## Hf4AsN2S (space group P-6m2, No. 187)
PBEsol results
ΔEf: -1.53 eV per atom

## AgTi5 (space group Cmmm, No. 65)
PBEsol results
ΔEf: 0.04 eV per atom

## PbPdBr6 (space group R-3m, No. 166)
SevenNet-l3i5 (machine-learned potential) results
ΔEf: -0.56 eV per atom

## LuHBr2 (space group P63/mmc, No. 194)
rVV10 results
ΔEf: -1.65 eV per atom

## Ti2CoS3 (space group P6322)
PBEsol results
remark: not the ground state
ΔEf: -1.11 eV per atom

## CuAuHf2 (space group P4/mmm, No. 123)
WC results
ΔEf: -0.29 eV per atom

## Cs2Li4BrCl5 (space group I-42m)
PET-OMAD-S (machine-learned potential) results
ΔEf: -1.86 eV per atom

## Au2RbPS4 (space group I222, No. 23)
r2SCAN results
ΔEf: -0.56 eV per atom

## Ag2AuSc (space group P4mm, No. 99)
LDA results
ΔEf: -0.39 eV per atom

## ordered CdSe0.25Te0.75 (space group Cmmm, No. 65)
PBEsol results
ΔEf: -0.30 eV per atom

## Ni2In-type CaF2 (space group P63/mmc, No. 194)
PET-MAD-S 1.6 (machine-learned potential) results
ΔEf: -4.08 eV per atom
experiment: CaF2 (fluorite, Fm-3m): formation enthalpy -1219.6 kJ/mol (298.15 K)

## Sc2HgSeTe3 (space group P1, No. 1)
LDA results
ΔEf: -0.74 eV per atom

## GaIn2PSb2 (space group P3m1, No. 156)
HSE06 results
remark: doubtful: it includes the strain energy of another functional's geometry
ΔEf: -0.23 eV per atom

## CaCN2 (space group R-3m)
LDA results
ΔEf: -1.07 eV per atom
experiment: formation enthalpy -83.8 kcal/mol (298 K)

## Sn2Se3 (space group R-3m, No. 166)
SCAN+rVV10 results
ΔEf: -0.35 eV per atom

## Nb3Ti2N5 (space group P-6m2, No. 187)
LDA results
remark: doubtful: it includes the strain energy of another functional's geometry
ΔEf: -1.68 eV per atom

## Ti2AuAs3 (space group P-4m2, No. 115)
r2SCAN results
ΔEf: -0.58 eV per atom

## Al2GaCu2 (space group P-3m1, No. 164)
TM results
ΔEf: -0.10 eV per atom

## Al3CuTi2 (space group Cmmm, No. 65)
r²SCAN+SOC results
ΔEf: -0.42 eV per atom

## CsClF2 (space group Pnnm, No. 58)
PET-MAD-S 1.6 (machine-learned potential) results
ΔEf: -1.83 eV per atom

## PtNaCsH2 (space group R3m, No. 160)
PBEsol results
ΔEf: -0.20 eV per atom

## ordered Al0.2Ga0.8P0.8Sb0.2 (space group R3m, No. 160)
PBEsol+D3(BJ) results
remark: doubtful: it includes the strain energy of another functional's geometry
ΔEf: -0.27 eV per atom

## Ba3Sr3Te2Se4 (space group C2)
r2SCAN results
ΔEf: -2.25 eV per atom

## ordered ZrCuAgIn0.5Al0.5 (space group P-4m2, No. 115)
r2SCAN results
ΔEf: -0.21 eV per atom

## Ga2Au4YLa5 (space group I4mm, No. 107)
PBEsol results
ΔEf: -0.69 eV per atom

## Ga2Pb3O6 (space group I4/mmm, No. 139)
PBEsol results
ΔEf: -1.37 eV per atom

## IrAsTe (space group Pmn21)
r²SCAN-L results
ΔEf: -0.43 eV per atom

## BSe (space group P63/mmc, No. 194)
RPA@r²SCAN results
ΔEf: 1.00 eV per atom

## ZnB2O4 (space group Cccm, No. 66)
PBEsol results
ΔEf: -1.99 eV per atom

## Pt3Nb (space group P63/mmc, No. 194)
PBEsol results
ΔEf: -0.67 eV per atom

## Rh7Ti (space group Fm-3m, No. 225)
SevenNet-l3i5 (machine-learned potential) results
ΔEf: -0.33 eV per atom

## Ag2Ca3 (space group P-3m1, No. 164)
r2SCAN results
ΔEf: -0.19 eV per atom